Simulation summary

Q: What does r2SCAN+rVV10 give for the ligand transfer F* + HBr → Br* + HF, which hands Br to a top Hf atom (originally bonded to 6 F) on amorphous HfF4 (1.39 nm² slab cell) (remark: one site of one small amorphous model)?
A: The r(Br-Hf) at the TS, bond formed is 2.80 angstrom, the r(H-F) at the TS, bond formed is 1.42 angstrom, the r(H-Br) at the TS, bond broken is 1.53 angstrom, the r(F-Hf) at the TS, bond broken is 2.00 angstrom and the lower bound on the magnitude of the transition-state imaginary frequency is 307 1/cm.